{"formula": "CCHCHCHC on N-precovered Ru(0001) (3.9 N/nm²)", "case": "surface cell area 1.02 nm²", "xc": "rev-vdW-DF2", "remark": "the layer rearranges into a higher form than its reference, and a lower one may exist; the search may have missed a lower arrangement of the layer", "net QTAIM charge on the adsorbate [e]": -0.89, "change in surface work function after adsorption [eV]": -0.60, "largest harmonic frequency of the adsorbed species [cm^-1]": 3069}
{"formula": "CHCHC adsorbed on Si-terminated NiSi2(111)", "xc": "rev-vdW-DF2", "net QTAIM charge on the adsorbate [e]": -2.06, "Δφ on adsorption at 1.15 nm² per adsorbate [eV]": -0.18, "largest harmonic frequency of the adsorbed species [cm^-1]": 3057}
{"formula": "CH adsorbed on the (111) face of NiSi terminated by both nickel and silicon and already bearing 7.8 silicon adatoms per square nanometer", "case": "surface cell area 1.16 nm²", "xc": "rev-vdW-DF2", "remark": "the surface itself rearranges", "net QTAIM charge on the adsorbate [e]": -1.89, "change in surface work function after adsorption [eV]": -0.10, "largest harmonic frequency of the adsorbed species [cm^-1]": 2982}
{"formula": "AlMeCl2 adsorbed on Ir(111), with a quarter layer of O in fcc hollows (2×2)", "case": "intact molecule, surface coverage 0.98 nm^-2", "xc": "r2SCAN+rVV10", "remark": "at best metastable, as a reacted form is lower in r2SCAN+rVV10", "net atoms-in-molecules (Bader) charge on the adsorbate [e]": 0.27, "Φ(with adsorbate) − Φ(without adsorbate) [eV]": 0.13}
{"formula": "acetic acid adsorbed on hydroxylated α-Al2O3(0001), with 15.3 bridging OH per nm²", "case": "intact molecule, surface coverage 0.73 nm^-2", "xc": "r2SCAN+rVV10", "net atoms-in-molecules (Bader) charge on the adsorbate [e]": -0.06, "VL shift upon adsorption [eV]": -0.01}
{"formula": "Ti(CH3C(CH2)CH3)F3/Al3Ti(110) (Al-terminated)", "xc": "rev-vdW-DF2", "net QTAIM charge on the adsorbate [e]": -2.58, "Δφ on adsorption at 1.4 nm² per adsorbate [eV]": 0.01, "largest harmonic frequency of the adsorbed species [cm^-1]": 2990}
{"formula": "NbCl5 adsorbed on the α-cristobalite SiO2 (101) surface (4.9 single silanols nm⁻²)", "case": "intact molecule, surface coverage 0.61 nm^-2", "xc": "r2SCAN+rVV10", "net atoms-in-molecules (Bader) charge on the adsorbate [e]": -0.04, "VL shift upon adsorption [eV]": 0.18}
{"formula": "MeOH adsorbed on Si0.5Ge0.5(100), with OH on each dimer's Si and H on its Ge, on alternate sides of the row", "case": "intact molecule, surface coverage 0.82 nm^-2", "xc": "r2SCAN+rVV10", "remark": "one random arrangement of the alloy", "net atoms-in-molecules (Bader) charge on the adsorbate [e]": 0.00, "VL shift upon adsorption [eV]": -0.14}
{"formula": "cyclic C(CH2CH3)CH2CH2CH2CH2CH2 adsorbed on the Mo(111) surface", "xc": "rev-vdW-DF2", "net QTAIM charge on the adsorbate [e]": -0.46, "Δφ on adsorption at 1.2 nm² per adsorbate [eV]": -0.60, "largest harmonic frequency of the adsorbed species [cm^-1]": 3002}
{"formula": "Rh(211) slab with adsorbed Al(acac)(CH3)", "case": "acac: acetylacetonate", "xc": "rev-vdW-DF2", "net QTAIM charge on the adsorbate [e]": 0.61, "Δφ on adsorption at 1.07 nm² per adsorbate [eV]": -0.94, "largest harmonic frequency of the adsorbed species [cm^-1]": 3062}
{"formula": "monatomic Cl adsorbed on the NH2- and H-covered (10-10) face of AlN (one NH2 on every outermost Al, one H on every outermost N)", "case": "surface concentration 1.08E14 cm-2", "xc": "r2SCAN+rVV10", "net atoms-in-molecules (Bader) charge on the adsorbate [e]": -0.79, "VL shift upon adsorption [eV]": 0.88, "adsorbate spin magnetic moment from Hirshfeld partitioning (absolute value) [Bohr magnetons]": 0.00}
{"formula": "Co/Si-terminated CoSi(100) with adsorbed COH", "xc": "rev-vdW-DF2", "net QTAIM charge on the adsorbate [e]": -0.73, "Δφ on adsorption at 1.17 nm² per adsorbate [eV]": -0.27, "largest harmonic frequency of the adsorbed species [cm^-1]": 3501}
{"formula": "SiMe2Cl2 adsorbed on bare Cu(111)", "case": "intact molecule, surface coverage 1.14 nm^-2", "xc": "r2SCAN+rVV10", "remark": "at best metastable, as a reacted form is lower in r2SCAN+rVV10", "net atoms-in-molecules (Bader) charge on the adsorbate [e]": -0.02, "Φ(with adsorbate) − Φ(without adsorbate) [eV]": -1.28}
{"formula": "Sn(NMe2)4 adsorbed on bare Pt(111)", "case": "intact molecule, surface coverage 0.94 nm^-2", "xc": "r2SCAN+rVV10", "remark": "partly dissociated, with a bond stretched by over 18%", "net atoms-in-molecules (Bader) charge on the adsorbate [e]": 0.38, "Φ(with adsorbate) − Φ(without adsorbate) [eV]": -1.50}
{"formula": "AlCl3 on Si(111) whose top Si atoms each carry one OH", "case": "intact molecule, surface coverage 0.87 nm^-2", "xc": "r2SCAN+rVV10", "remark": "an idealized termination; some Bader basins are ill defined", "net atoms-in-molecules (Bader) charge on the adsorbate [e]": 0.06}
{"formula": "CF3COOH on β-Si3N4(0001) with 6.0 F and 6.0 NH per nm²", "case": "intact molecule, surface coverage 0.67 nm^-2", "xc": "r2SCAN+rVV10", "net atoms-in-molecules (Bader) charge on the adsorbate [e]": 0.00, "VL shift upon adsorption [eV]": 0.00}
{"formula": "atomic O adsorbed on Si-terminated CoSi2(111)", "xc": "rev-vdW-DF2", "net QTAIM charge on the adsorbate [e]": -1.33, "Δφ on adsorption at 1.12 nm² per adsorbate [eV]": 0.18, "largest harmonic frequency of the adsorbed species [cm^-1]": 711}
{"formula": "hydroxylated monoclinic HfO2(-111) (2.3 terminal OH and 2.3 bridging OH per nm²) with adsorbed CH4", "case": "intact molecule, surface coverage 0.76 nm^-2", "xc": "r2SCAN+rVV10", "net atoms-in-molecules (Bader) charge on the adsorbate [e]": 0.00, "VL shift upon adsorption [eV]": -0.09}
{"formula": "atomic O adsorbed on Si-terminated tetragonal MoSi2(112) precovered with 14.5 O per nm²", "case": "1.24 nm² cell", "xc": "rev-vdW-DF2", "remark": "the surface itself rearranges; the layer has a lower arrangement that the search missed; may include a further rebuilding of the surface", "net QTAIM charge on the adsorbate [e]": -1.56, "change in surface work function after adsorption [eV]": 0.07, "largest harmonic frequency of the adsorbed species [cm^-1]": 656}
{"formula": "CH3NH adsorbed on Mo/N-terminated β-Mo2N(001)", "xc": "rev-vdW-DF2", "net QTAIM charge on the adsorbate [e]": -0.48, "Δφ on adsorption at 1.08 nm² per adsorbate [eV]": -0.33, "largest harmonic frequency of the adsorbed species [cm^-1]": 3350}
{"formula": "Hf(NH)F3 adsorbed on Hf/N-terminated HfN(100)", "xc": "rev-vdW-DF2", "net QTAIM charge on the adsorbate [e]": -1.12, "Δφ on adsorption at 1.03 nm² per adsorbate [eV]": 0.18, "largest harmonic frequency of the adsorbed species [cm^-1]": 3454}
{"formula": "SiH3SiHSiH3* on Si-terminated TiSi2(021) (C49 phase, cell with a < c < b)", "xc": "rev-vdW-DF2", "net QTAIM charge on the adsorbate [e]": -0.30, "Δφ on adsorption at 1.36 nm² per adsorbate [eV]": -0.26, "largest harmonic frequency of the adsorbed species [cm^-1]": 2164}
{"formula": "trisilylamine adsorbed on fluorinated monoclinic ZrO2(-111), with 18.0 F per nm²", "case": "intact molecule, surface coverage 0.75 nm^-2", "xc": "r2SCAN+rVV10", "remark": "the surface is metastable, as it has a lower form; a bond of the surface opens", "net atoms-in-molecules (Bader) charge on the adsorbate [e]": 0.13, "VL shift upon adsorption [eV]": -0.36}
{"formula": "Hf(NEt2)4 adsorbed on bare Cu2O(111)", "case": "intact molecule, surface coverage 0.81 nm^-2", "xc": "r2SCAN+rVV10", "net atoms-in-molecules (Bader) charge on the adsorbate [e]": 0.18, "VL shift upon adsorption [eV]": -0.97}